{"formula": "ScGa2Al3N6", "sg": "C2/m", "xc": "DFT (PBE)", "formation energy [eV atom⁻¹]": -0.86}
{"formula": "K2WBr5Cl", "sg": "I4mm", "xc": "DFT (PBE)", "formation energy [eV atom⁻¹]": -1.12}